hexagonal CaHgP in P-62m, #189 was studied in revPBE, where its density of states within about 0.4 eV of the Fermi level equals 0.380 states/eV per atom. Substitutional Ga (site 2 of 4) in monoclinic Si in C2/m, #12 (doped with 3.12% gallium) was studied in DFT (PBEsol), where its calculated widest gap near the Fermi level equals 0.262 eV and its calculated gap between filled and empty levels equals 0.000 eV. As measured, undoped Si (phase not stated) has a band gap of 1.12 eV (298 K, indirect, bulk).